Within r2SCAN, a Pt substitutional on Ir (PtIr) in iridium dioxide (P4$_{2}$/mnm, no. 136) is found to have a Bader charge of Pt of 1.73 e, a magnetic moment of Pt of 0 μB, a relaxation volume of 0.8 Å³ and a shortest Pt-O distance of 1.98 Å.